According to PBEsol on HSE06 geometries, an As–Ca defect pair (AsN–CaGa) in wurtzite GaN (charge 0, spin 1/2, about C3v symmetry, nucleus: Ga with 4 N at 1.96 to 1.97 Å, 3.12 Å from the atom with the most spin) (remark: the isotropic part lacks core polarization) has a gallium-69 contact hyperfine constant of -1.62 MHz and a ⁶⁹Ga anisotropic hyperfine parameter b (A∥ = a + 2b) of 0.58 MHz.